Crystal & Space group & System & Method & Remark & Result \\
\hline
monoclinic hafnium oxide & P2$_1$/c & gold atom occupying a hafnium lattice site (Au$_\text{Hf}$), total spin moment of 1 μB in the -4 charge state and 0 μB in the -5 charge state & HISS & it has rearranged away from the named sites; one charge is never the lowest (negative U); an unsure charge correction; such values missed their lab check & vertical emission energy if radiative (electron capture at charge -4) 0.11 eV; vertical photoionization energy (electron release from charge -5) 2.89 eV \\
Ca$_2$Au$_2$Pb & P4/mbm & relaxed using the r2SCAN functional & r2SCAN + spin-orbit coupling + Boltzmann transport with a constant mean free path & the same calculation in r2SCAN missed its lab check; the mean Hall coefficient's sign depends on the scattering that is assumed & apparent carrier density from the size of the mean Hall coefficient at 295 K 47.9 ×10²² cm⁻³; Hall mobility at 295 K per nm of mean free path 0.0708 cm²/(V s) \\
intermediate in the aqueous cleavage of the Si-O bond of Si(NHSiH3)(OSiH3)(OH)-OSiH3 (a cluster model of silicon oxynitride) by F⁻ & - & 3 further explicit waters, etchant at 1 mol/L, associative path; at this point: adduct & ωB97M-V/SMD//B3LYP-D4 & - & Si-O Wiberg bond order (bond to the leaving group) 0.51; intrinsic atomic orbital charge on the central Si 1.85 e; intrinsic atomic orbital charge on the leaving O -1.02 e; Si-F Wiberg bond order (new bond) 0.47 \\
[NiF$_4$(H$_2$O)$_2$]²⁻ dianion in the aqueous phase & - & distorted octahedral, triplet & B3LYP-D4/C-PCM with no outer waters & a species may have a lower form & highest harmonic wavenumber 3808 cm-1 \\
Fe_Ga with an additional H near the a-SiO$_2$/a-InGaZnO$_4$ interface, model 2 & - & within non-crystalline InGaZnO$_4$, 4.1 Å from interface no. 1 & HISS & one site in one model; the glass itself may hold the carrier; an unsure charge correction; the same calculation in HSE06 missed its lab check & transition level above valence band of amorphous InGaZnO4 (+2/+1) 0.89 eV \\
gas-phase reaction MoOCl4 + SiH(OSiH3)3 → MoH(O)Cl3 + SiCl(OSiH3)3 & - & second reactant: a molecular model of a hydride; surface modeled: silica & PBE0-D3(BJ)//ωB97X-D3(BJ) & not checked against measurements; part of the path wasn't followed, so the barrier may be higher & activation enthalpy at 298 K (from separated reactants, singlet path) 50.4 kJ/mol \\
atomic P on the Al-terminated γ-TiAl(110) surface & - & indices of the four-atom cell, 1.5 P atoms/nm², most stable site & rev-vdW-DF2 & - & height of P above the clean surface's top atoms 0.88 Å; distance from P to the nearest Al 2.35 Å; distance from P to the nearest Ti 2.58 Å; Bader charge of P -1.69 e \\
amorphous 2:1:3 indium-gallium-zinc oxide & - & O atom (neighbours Zn at 2.01 Å (which has 4 O), In at 2.14 Å (5 O), In at 2.14 Å (5 O), In at 2.37 Å (5 O)), defect-free, melt-quenched sample 2 & r2SCAN ΔSCF & not checked against measurements; a learned potential made the glass & core-level O 1s binding-energy shift (relative to its element's mean in the defect-free film) -0.01 eV \\